Simulation summary

When the orthorhombic Pd2PtSn2(100) surface (space group Cmc2_1, #36) (6.5 Å thin film) is calculated with DFT (LDA) (remark: doubtful), the density of states within about 0.2 eV of the Fermi energy is 0.403 states/eV per atom.